{"formula": "gas-phase reaction SiMe3(NHiPr) → SiMe3(NH2) + propene", "xc": "transition-state theory on r2SCAN-D4//PBE0-D3(BJ)", "remark": "not checked against measurements", "log10 of the high-pressure rate constant in s⁻¹ (200 °C)": -17.8, "log10 of the high-pressure rate constant in s⁻¹ (300 °C)": -12.4, "log10 of the high-pressure rate constant in s⁻¹ (400 °C)": -8.6}
{"formula": "gas-phase reaction RuHF2 → RuF + HF", "xc": "transition-state theory on CCSD(T)//PBE0-D3(BJ)", "remark": "not checked against measurements; the saddle lies below the separated products; spin-orbit coupling is treated only roughly", "log10 of the high-pressure rate constant in s⁻¹ (200 °C)": -5.5, "log10 of the high-pressure rate constant in s⁻¹ (300 °C)": -1.7, "log10 of the high-pressure rate constant in s⁻¹ (400 °C)": 0.9}